Computed values

| crystal | space group | case | method | remark | work function [eV] | experimental value |
|---|---|---|---|---|---|---|
| iron palladium | R-3m, #166 | (11-20) slab, 6.7-Å-thick slab | GGA-PBE | - | 4.41 | - |
| rock-salt stannous selenide | - | (110) slab, 6.3-Å-thick slab | r²SCAN | doubtful | 4.19 | SnSe (Pnma): work function = 3.9 eV |
| columbium | - | (111) slab, 3.8-Å-thick slab | optB88-vdW | - | 4.08 | work function = 4.36 eV (bcc, single crystal, (111) face) |
| ordered FeSe0.5Te0.5 | P4/nmm, #129 | 2D form, 2 monolayers | PBE+D3(BJ) | - | 4.72 | - |
| CaGa | Cmcm, #63 | (100) slab, 3.9-Å-thick slab | vdW-DF-cx | - | 1.45 | - |
| D019 Mg3Sn | - | (0001) slab, 12.8-Å-thick slab | LDA | - | 3.76 | - |
| VW2 | - | slab cut parallel to the (001) plane, film thickness ~13 Å, {110}-oriented with respect to the parent cubic axes, Re in place of the outermost W | LDA | - | 4.95 | - |
| Ge2NiPt | P21/c, #14 | (010) slab, 14.8-Å-thick slab | r²SCAN | - | 4.74 | - |
| ordered W0.5Mo0.5Si2 | Cmmm, #65 | (010) slab, 11.7-Å-thick slab | GGA-PBEsol | - | 4.59 | - |
| As2BaCu2 | - | slab cut parallel to the (101) plane, thickness: approx. 8 Å, indexing: ordered cell, substitution: P for outermost As | optB88-vdW | - | 4.50 | - |
| titanium monosilicide | Cmmm, #65 | (100) slab, 9.1-Å-thick slab | vdW-DF-cx | - | 3.64 | - |
| Au | Fm-3m | (001) surface, 10.2 Å film | GGA-PBEsol | - | 5.17 | work function = 5.47 eV (fcc, single crystal, (001) face) |
| CoCu | C2/m, #12 | (100) slab, 14.4-Å-thick slab | GGA-PBE | - | 4.88 | - |
| Cu3Au-type MnPt3 | - | (111) slab, 4.5-Å-thick slab | PW91 | - | 5.22 | - |
| Ti2HfCN2 | Imm2 | (010) surface, 4.3 Å film | GGA-PBE | - | 2.54 | - |
| CoPd | R-3m, #166 | (11-20) slab, 4.0-Å-thick slab | GGA-PBE | - | 4.62 | - |